DFT results

At the HSE06 level, Pt2CuAgGa4 (Pm) (on the lattice of Pt2AgAuGa4) shows a calculated band gap of 0.0 eV.
According to PBE0, Hg5S3Se2 (Cm) (+0.8% uniaxial strain along [010]) has a calculated band gap of 0.6 eV.
According to OFR2, AlBiTe (Cmc21) has a calculated band gap of 0.0 eV.
According to GW (G0W0 from r2SCAN), Be2Zn5S7 (R3m) (+1% biaxial strain in the (0001) plane) has a calculated band gap of 4.0 eV.